Computed values

SevenNet-l3i5 (machine-learned potential) predicts that the (101) face of Sc4WRu5 intermetallic (P4/mmm, No. 123) (film thickness 12.3 Å) has a surface energy of 2.0 J/m².
DFT (PBEsol) gives the (11-20) face of lutetium platinum phosphide (LuPtP) (P-6m2, No. 187) (film thickness 8.1 Å) a surface energy of 1.6 J/m².
vdW-DF2 predicts that the (10-10) surface of NiNbP2 (P63/mmc) (11.6 Å film) (remark: doubtful: it includes the strain energy of another functional's geometry) has a surface energy of 1.5 J/m².
r2SCAN+D3(BJ) gives the (100) face of Sc2In3 intermetallic (P4/m, No. 83) (film thickness 10.6 Å) a surface energy of 1.3 J/m².
HSE06 hybrid DFT predicts that the (100) surface of Pd4Au3Al (I4/mmm) (10.2 Å film) (remark: doubtful: it includes the strain energy of another functional's geometry) has a surface energy of 1.3 J/m².
HSE06 hybrid DFT predicts that the (100) face of strontium calcium chromium oxide (SrCaCr2O8) (I-4m2, No. 119) (film thickness 7.4 Å) has a surface energy of 0.3 J/m².
optPBE-vdW predicts that the (100) face of lead telluride (PbTe3) (P4/nmm, No. 129) (film thickness 11.2 Å) has a surface energy of 0.4 J/m².
DFT (PBEsol) gives the (110) face of ScPtNiSn intermetallic (F-43m, No. 216) (film thickness 9.0 Å) a surface energy of 1.3 J/m².
DFT (PBEsol) predicts that the (001) face of Rh (elemental rhodium) (film thickness 9.4 Å) has a surface energy of 2.8 J/m².
PET-OMat-S (machine-learned potential) gives the (001) face of vanadium selenide (V2Se3) (P-1, No. 2) (film thickness 7.8 Å) (remark: not the ground state) a surface energy of 0.3 J/m².
HSE06 hybrid DFT predicts that the (010) face of Ca2C2At (C2/c, No. 15) (film thickness 4.2 Å) (remark: doubtful: it includes the strain energy of another functional's geometry) has a surface energy of 0.5 J/m².
optB88-vdW predicts that the (10-10) face of hafnium aluminum boride (Hf2AlB6) (P6/mmm, No. 191) (film thickness 9.2 Å) (remark: doubtful: it includes the strain energy of another functional's geometry) has a surface energy of 3.4 J/m².